Calculated properties

crystal  system  functional  remark  hafnium 4f7/2 core-electron binding energy shift (ΔCEBE) from the same level in the substrate [eV]
surface-hydroxylated m-HfO<sub>2</sub>(-111) (2.3 OH_t and 2.3 OH_br per nm²)  surface Hf atom (bonded to 6 O, and to N of the adsorbate; 1.6 Å below the adsorbate-free surface's top heavy atom) beside intact adsorbed pyridine, at a coverage of 0.76/nm²  PBEsol ΔSCF on r2SCAN+rVV10 geometries  its lab check passed, but had no case like this; less sure for a transition metal in a compound  0.19